Calculated properties

Task: estimate the r²SCAN+rVV10 result for CsHg3Bi (Cmcm).
Answer: shear modulus G 10 GPa and elastic modulus (E) 26 GPa